Calculated properties

When AgNiF6 in R-3, rhombohedral is calculated with r2SCAN+U, the m_h (∥ ab) is 1.6 m_0.
We ran r2SCAN+rVV10 on RbK2Na3Br6 in C2/m, monoclinic and found that its hole mass 26° off [10−1] is 3.2 m_0, its effective hole mass parallel to b is 3.4 m_0 and its hole mass 16° off [101] is 3.5 m_0.
When Bi2Mo2O7(TeO3)2 in P-1, triclinic is calculated with DFT-r2SCAN, the hole mass 20° off [11−1] is 4.0 m_0, the hole mass 11° off [111] is 4.8 m_0 and the m_h at 21° to [100] is 9.4 m_0.
We ran r2SCAN+rVV10 on Ra3PbSe4 in Cmmm, orthorhombic and found that its a-axis hole effective mass is 1.1 m_0, its m_h* (∥ c) is 1.3 m_0 and its effective hole mass parallel to b is 1.6 m_0.